{"formula": "VNb2Pt2S10", "sg": "P-3m1", "xc": "rev-vdW-DF2", "cell volume per atom [Å³/atom]": 18.9}
{"formula": "ZrRuCoGe", "sg": "P4_2/mmc", "xc": "MACE-MPA-0 (machine-learned potential)", "cell volume per atom [Å³/atom]": 14.7}
{"formula": "YTaGe", "sg": "P4/nmm", "xc": "r2SCAN+rVV10", "cell volume per atom [Å³/atom]": 20.9}
{"formula": "MnN2Se2", "sg": "C2/m", "case": "spins 120° spiral", "xc": "HSE06", "maximum local spin moment [Bohr magnetons]": 3.529}
{"formula": "Li3Ge", "sg": "Fm-3m", "xc": "HSE06", "theoretical band gap Eg [eV]": 0.00}
{"formula": "Zr2ScFe2Cu", "sg": "I4mm", "case": "+3.6% (110) biaxial strain", "xc": "GGA-PBEsol", "theoretical band gap Eg [eV]": 0.00}
{"formula": "ScRhSnAl4", "sg": "P4/mmm", "case": "-0.5% biaxial strain in the (100) plane", "xc": "HISS", "theoretical band gap Eg [eV]": 0.00}
{"formula": "Zr2AgNi3In2", "sg": "P-4m2", "case": "+3% uniaxial strain along [001], other dimensions held", "xc": "r²SCAN", "theoretical band gap Eg [eV]": 0.00}
{"formula": "Ga3Sb4BN8", "sg": "P3m1", "case": "on the lattice of Ga3Al4BN8", "xc": "r²SCAN", "density of states within about 0.4 eV of the Fermi energy [states/eV per atom]": 0.161}
{"formula": "Nb3Al4", "sg": "I4/mmm", "xc": "MS0", "density of states within about 0.2 eV of the Fermi energy [states/eV per atom]": 0.665}
{"formula": "Rb2TlBr3", "sg": "Immm", "case": "lattice parameters set to K2TlBr3 values", "xc": "r²SCAN", "shear modulus (VRH average) [GPa]": 7.64, "Hill-averaged Young's modulus [GPa]": 20.76, "Poisson's ratio νH in the Hill approximation": 0.359, "polycrystalline longitudinal elastic wave velocity vl [km s⁻¹]": 2.728, "speed of sound (shear waves, polycrystal) [km s⁻¹]": 1.280}
{"formula": "Ag5Al4", "sg": "P6_3/mcm", "xc": "PET-MAD-S 1.6 (machine-learned potential)", "lowest q = 0 optical phonon frequency ν_opt (minus sign if imaginary) [cm^-1]": -60.68}
{"formula": "NiO2", "sg": "P6_3mc", "xc": "rVV10", "bulk elastic modulus [GPa]": 80}
{"formula": "C6H4N2O4", "sg": "P21/c", "case": "at 1.5 GPa", "xc": "HSE06+D3", "remark": "doubtful", "directional harmonic mean hole mass ⟨1/mh*⟩⁻¹ [mₑ]": 2.863}
{"formula": "Ba2SnPbO6", "sg": "P4/mmm", "xc": "GGA-PBEsol", "density of states within about 0.2 eV of the Fermi energy [states/eV per atom]": 0.199}
{"formula": "Ba3SrFe2S9", "sg": "P3m1", "xc": "r²SCAN", "remark": "not the ground state", "E_form [eV atom⁻¹]": -1.28}